{"formula": "Ti₂Fe₃As₂", "sg": "R3m", "case": "Y at the Ti position (Y_Ti) (13-fold site), 7.14% Y", "xc": "DFT (r2SCAN)", "a-axis length [Å]": 4.025, "length of lattice vector c [Å]": 19.56, "doped-site bond distance d_avg, averaged over the 13 nearest neighbours [Å]": 2.755, "relative change in volume per atom [%]": 1.714}
{"formula": "Cr₂Te₂BrI", "case": "two-dimensional crystal", "xc": "DFT (r2SCAN)", "density of electronic states g(E) within roughly 0.4 eV on either side of the Fermi level [states/eV per atom]": 0.175, "degree of spin polarisation around E_F [%]": 66.95, "highest spin magnetic moment among all atomic sites [Bohr magnetons]": 3.264}
{"formula": "Li2HOCl", "sg": "P4mm", "xc": "DFT (LDA)", "ε(0)": 8.5}
{"formula": "AgZnInTe₃", "sg": "Cm", "case": "(010) face, 4.5 Å film", "xc": "vdW-DF3-opt1", "calculated E_g^dir [eV]": 1.455}
{"formula": "PbGeSi₁₄C₄", "sg": "P1", "xc": "DFT (PBEsol)", "remark": "doubtful: it relaxed to a cell whose proportions differ from the given one's by over 8%", "atomic volume [Å³ per atom]": 16.6}
{"formula": "CuAuSn", "sg": "F-43m", "xc": "DFT (PBEsol)", "enthalpy of formation [eV per atom]": -0.06}
{"formula": "MnRh₄NiGa₂", "sg": "P4/mmm", "case": "neutral Ga-site vacancy (V_Ga) (site 1 of 2), 32-atom cell, from the pure elements", "xc": "BEEF-vdW", "remark": "doubtful: it includes the strain energy of another functional's geometry", "E_form [eV]": 2.95}
{"formula": "CaRhSb₂", "sg": "P4/nmm", "xc": "v2-sregTM", "remark": "doubtful", "density of electronic states g(E) within roughly 0.2 eV on either side of the Fermi level [states/eV per atom]": 0.700}
{"formula": "Sc2BiTe", "sg": "R3m", "case": "neutral Bi-on-Sc antisite (site 2 of 2), 28-atom cell", "xc": "hybrid DFT (HSE06)", "density of electronic states g(E) within roughly 0.4 eV on either side of the Fermi level [states/eV per atom]": 0.498}
{"formula": "Zr₃TiAs₄", "sg": "P3m1", "case": "neutral Zr-site vacancy (V_Zr) (site 2 of 3), 32-atom cell", "xc": "SG4", "density of electronic states g(E) within roughly 0.4 eV on either side of the Fermi level [states/eV per atom]": 0.431}
{"formula": "Tl2HgBr4", "sg": "C2/m", "case": "(001) surface, 22.2 Å film", "xc": "DFT (r2SCAN)", "ionization potential (IP) [eV]": 6.05}
{"formula": "InNiGe", "sg": "F-43m", "case": "neutral Ni-on-Ge antisite, 24-atom cell, from the pure elements", "xc": "DFT (r2SCAN)", "remark": "doubtful", "E_form [eV]": 0.92}
{"formula": "NaBH₃", "sg": "P-1", "case": "(110) face, 11.2 Å film", "xc": "r2SCAN+D3(BJ)", "EA [eV]": 0.42}
{"formula": "Hf₃TiN₄", "sg": "C2/m", "case": "neutral N-site vacancy (V_N) (site 4 of 5), 48-atom cell, from the pure elements", "xc": "r2SCAN+rVV10", "remark": "doubtful: it includes the strain energy of another functional's geometry", "E_form [eV]": 3.57}
{"formula": "La3TiPd12", "sg": "P4/mmm", "case": "neutral La vacancy (site 2 of 2), 32-atom cell", "xc": "r2SCAN+D3(BJ)-ATM+SOC", "density of electronic states g(E) within roughly 0.4 eV on either side of the Fermi level [states/eV per atom]": 0.454}
{"formula": "Ga₂Ti₂O₇", "sg": "P2₁/c", "case": "neutral antisite Ga on the Ti sublattice (Ga_Ti), 44-atom cell, from the pure elements", "xc": "MACE-MPA-0 (machine-learned potential)", "E_form [eV]": 4.70}
{"formula": "SnGe₃Si₁₀", "sg": "Cm", "case": "neutral Ge-site vacancy (V_Ge) (site 3 of 3), 28-atom cell, from the pure elements", "xc": "TM", "remark": "doubtful: it includes the strain energy of another functional's geometry", "E_form [eV]": 2.84}
{"formula": "HfV₃Ga₂N₂", "sg": "P3m1", "case": "O at the N position (O_N) (next to 3 Hf and 3 V), 1 in 8", "xc": "DFT (LDA)", "density of electronic states g(E) within roughly 0.4 eV on either side of the Fermi level [states/eV per atom]": 0.696}
{"formula": "FeIr2Ni8", "sg": "C2/m", "case": "(110) surface, 3.4 Å film", "xc": "DFT (r2SCAN)", "remark": "doubtful", "surface energy [J m-2]": 2.68}
{"formula": "Sc5Bi", "sg": "Cmmm", "case": "(010) surface, 20.9 Å film", "xc": "WC", "remark": "doubtful: it includes the strain energy of another functional's geometry", "surface energy [J m-2]": 1.64}
{"formula": "CsLiCdSe₂", "sg": "I-4m2", "xc": "HSE12s", "hole effective mass m_h* harmonically averaged over directions [m_e]": 0.638}
{"formula": "TaVN", "sg": "P3m1", "case": "Mo at the Ta position (Mo_Ta), 1 in 9", "xc": "rev-vdW-DF2", "density of electronic states g(E) within roughly 0.4 eV on either side of the Fermi level [states/eV per atom]": 0.558}
{"formula": "barium cadmium diphosphate", "sg": "P-1", "case": "F at the O position (F_O) (site 2 of 7), 1 in 28", "xc": "DFT (PBEsol)", "net spin magnetisation per cell [Bohr magnetons]": 1, "highest spin magnetic moment among all atomic sites [Bohr magnetons]": 0.124}
{"formula": "NbMoN", "sg": "P4/nmm", "case": "(100) face, 12.3 Å film", "xc": "DFT (r2SCAN)", "calculated band gap [eV]": 0.00}